First-principles data

compound  system  theory  remark  result
intermediate of the gas-phase protolysis Pt(CH3)2CpI + HI → Pt(CH3)CpI2 + CH4  singlet state, with the old Pt-C and the new H-C as its only reacting bonds  ωB97M-V//ωB97X-D3(BJ)  not checked against measurements  enthalpy at 298 K with respect to the infinitely separated reactants 100.5 kJ/mol
a-In–Ga–Zn–O with cation ratio In:Ga:Zn = 1:4:1  O atom (bonded to 1 In and 2 Ga at 1.84 to 2.19 Å), melt-quench model no. 8, without defects  r²SCAN with semicore states  such values missed their lab check; a learned potential made the glass  electric quadrupole coupling constant C_Q of the O-17 nucleus 5.23 MHz
AlN(10-10) (clean surface)  surface Al atom (bonded to 3 N, and to Cl of the adsorbate; 0.1 Å above the adsorbate-free surface's top heavy atom) beside reacted Cl2 (split into Cl (on Al) and Cl (on N)), adsorbed at an areal density of 1.08/nm²  HSE06 ΔSCF on r²SCAN+rVV10 geometries  its lab check passed, but had no case like this; its calibration, in a metal, may not carry over; other products may be lower  BE(Al 2p3/2) relative to E_vac of the surface prior to adsorption (single-line experimental calibration) 78.52 eV
transition state of the gas-phase ligand exchange Zr(N(CH3)2)4 + Si2H6 → ZrH(N(CH3)2)3 + CH3N(CH3)SiH2SiH3  S = 0 pathway  ωB97X-D3(BJ)  -  magnitude of the imaginary vibrational frequency 60 1/cm; additional inter-reactant Zr–Si bond distance 2.89 Å; MBO of the extra Zr–Si bond between the two reactants 0.24; additional inter-reactant Zr–H bond distance 2.65 Å; MBO of the extra Zr–H bond between the two reactants 0.13; sum of Hirshfeld charges on the atoms of the first reactant 0.14 e
a-In–Ga–Zn–O with cation ratio In:Ga:Zn = 2:3:1  H atom (neighbours Zn at 1.73 Å (which has 4 O), In at 1.84 Å (5 O); nearest O at 2.42 and 2.50 Å) at an O vacancy with one H 2.3 Å away (charge 0; as H on metal; the missing O was bonded to 2 In and 1 Ga; the metals nearest to the vacant site are Ga at 1.6 Å, In at 1.9 Å, In at 3.3 Å, In at 3.4 Å and Ga at 3.6 Å)  HSE06 on r²SCAN geometries  a learned potential made the glass; this form is never the stable one in HSE06  integrated s spin density within the atom's PAW sphere 0.008 electrons
a shorted capacitor of tetragonal (P4mm) PbZr0.5Ti0.5O3 (001) between Rh(001) electrodes  16 cation planes thick, ending in (Zr,Ti)O2 below and PbO above, ordered alloy, fcc Rh strained to fit the film, single domain  PBEsol on r²SCAN+rVV10 geometries  not checked against measurements; the electrode is strained by up to 6.0%; an interface reacted; such voltages were far off in lab checks, mostly with the wrong sign  V_built-in (top-electrode minus bottom-electrode electron barrier, zero electric displacement) 0.11 V
bare (0001) β-Si₃N₄  surface Si atom (bonded to 3 N, and to N of the adsorbate; 0.2 Å below the adsorbate-free surface's top heavy atom; one of 2 alike) beside reacted HfCp(NMe2)3 (split into C11H22HfN3 (on N and Si) and H (on N)), adsorbed at an areal density of 0.67/nm²  PBEsol ΔSCF on r²SCAN+rVV10 geometries  its lab check passed, but had no case like this; the surface is metastable, as it has a lower form; other products may be lower  BE(Si 2p3/2) relative to E_vac of the surface prior to adsorption (single-line experimental calibration) 106.32 eV; Si 2p3/2 CLS relative to the substrate component -0.41 eV
third intermediate in the aqueous cleavage of the Si-Ge bond of Si(OH)3-GeH3 (a cluster model of SiGe) by water (helped by NH3)  3 further explicit waters, etchant at 1 mol/L, associative path; at this point: with the bond broken and a new group on the center  ωB97M-V/SMD//B3LYP-D4  -  IAO net charge q(Si) of the central atom 1.94 e; IAO-derived partial atomic charge on the Ge being displaced -0.35 e
one Cl atom on free-standing graphene with a single C vacancy whose 3 rim atoms are replaced by N  -  r²SCAN+rVV10  barely checked against measurements  E(host) + E(free atom) − E(host + atom) at the lowest-energy site 1.34 eV; deepest-site binding energy relative to ½ Cl₂ (negative if favourable) -0.05 eV; ΔE vs a pristine-sheet adatom (deepest site) -0.45 eV
(V_O + H) near the interface of GaN(0001) with overlying Al₂SiO₅  a-Al₂SiO₅/GaN(000-1) N-face, interface 2, 1.1 Å into the a-Al₂SiO₅  TASK  one site in one model; the passivant doesn't stay bonded at the defect; includes a wider rearrangement of the stack; its depth differs with its charge; the same calculation in HSE06 missed its lab check  E(+3/+1) − EV, with EV of GaN 1.69 eV
diffusion of the interstitial F in bulk C11b WSi2  -  PBEsol  not checked against measurements  energy barrier for migration 0.30 eV
β-phase PbF₂(111)  reaction Pb* + pyridine(g) → Pb(py)* (py = pyridine) at a top Pb atom (originally bonded to 7 F), surface unit cell of 1.35 nm²  HSE06-D3(BJ)//r²SCAN+rVV10  not checked against measurements  reaction energy of ligand uptake -0.67 eV